Simulation summary

Task: estimate the r2SCAN+rVV10 result for C16H28O2S2Si4 (P-1).
Answer: electron effective mass at 3° from the b axis 7.3 m_e and electron effective mass at 24° from the normal to the bc plane 44 m_e

Task: estimate the r2SCAN+rVV10 result for Rb2Y2HfSe6 (No. 12).
Answer: electron effective mass along b 0.38 m_e, electron effective mass at 9° from the normal to the bc plane 0.80 m_e and electron m* at 9° relative to the c axis 1.6 m_e

Task: estimate the r2SCAN+rVV10 result for CsScNpSe5 (Cmcm).
Answer: electron effective mass along the a axis 4.1 m_e and me* along c 27 m_e

Task: estimate the r2SCAN+U result for PdVF6 (P-1).
Answer: electron m* at 43° relative to the c axis 2.1 m_e, me* (⊥ bc) 11 m_e and electron effective mass at 43° from the b axis 16 m_e